Calculated properties

| compound | symmetry | system | functional | remark | result |
|---|---|---|---|---|---|
| monoclinic NbSn2S4Se2 | C2/m, No. 12 | - | rev-vdW-DF2 | - | density of states within about 0.4 eV of the Fermi energy 0.351 states/eV per atom |
| ZnGeH6 | R-3 | Li substituting for Zn, 1 in 4 | MS-B86bl | - | density of states within about 0.4 eV of the Fermi energy 0.104 states/eV per atom |
| orthorhombic Mg4Hf4SbAs3 | Amm2, No. 38 | - | optB88-vdW | - | density of states within about 0.4 eV of the Fermi energy 0.418 states/eV per atom |
| cubic Ba2MgIrO6 | Fm-3m, No. 225 | Li(Mg) center, 1 in 4 | mBEEF | not the ground state | density of states within about 0.4 eV of the Fermi energy 0.406 states/eV per atom; spin polarization near EF 34.34 %; largest local magnetic moment (spin contribution) 1.204 μ_B |
| orthorhombic Ni3Cu3Sn2 | Pmmm, No. 47 | Vac(Ni)^{0} center (next to 6 Cu, 2 Ni and 4 Sn), 32-atom cell | DFT-PBEsol | - | density of states within about 0.4 eV of the Fermi energy 0.512 states/eV per atom |
| cubic Cu3PS4 | P-43m, No. 215 | Vac(Cu)^{0} center, 32-atom cell, from the pure elements | DFT-HSE06 | doubtful: it includes the strain energy of another functional's geometry | E_f 0.92 eV |
| rhombohedral Pd2CuIn4 | R-3m, No. 166 | (10-11) surface, 10.9 Å film | DFT-PBEsol | - | electron work function 4.02 eV |
| rhombohedral Ir2Co5 | R-3m, No. 166 | (11-20) surface, 5.2 Å film | DFT-r2SCAN | doubtful: it includes the strain energy of another functional's geometry | γ_surf 2.53 J m⁻² |
| tetragonal TaRhCoZn | I-4m2, No. 119 | (100) surface, 4.0 Å film | DFT-HSE06 | - | density of states within about 0.2 eV of the Fermi energy 0.456 states/eV per atom |
| monoclinic YCu6Ga6 | C2/m, No. 12 | Vac(Cu)^{0} center (site 2 of 2), 26-atom cell | rev-vdW-DF2 | - | density of states within about 0.4 eV of the Fermi energy 0.289 states/eV per atom |
| TiMoSe4 | - | sheet | v2-sregTM | - | density of states within about 0.4 eV of the Fermi energy 0.591 states/eV per atom |
| monoclinic Ti5Nb3C4 | Cm, No. 8 | Vac(C)^{0} center (site 1 of 3), 24-atom cell, from the pure elements | DFT-HSE06 | doubtful: it includes the strain energy of another functional's geometry | E_f 2.95 eV |
| Rb2NaMnF6 | I4/mmm | (100) surface, 5.9 Å film | HISS | - | conduction band minimum below the vacuum level 2.55 eV |
| hexagonal Pd3Ni3Ge2Si | P-62m, No. 189 | (10-10) surface, 16.1 Å film | DFT-PBEsol | - | density of states within about 0.2 eV of the Fermi energy 0.353 states/eV per atom |
| BaCuCoF6 | C2 | - | DFT-PBEsol | without LO-TO splitting | highest phonon wavenumber at q = 0 (without LO–TO splitting) 445 cm⁻¹ |
| monoclinic La2NiAgZn | P21/m, No. 11 | (010) surface, 6.7 Å film | HISS+SOC | doubtful: it includes the strain energy of another functional's geometry | γ_surf 0.98 J m⁻² |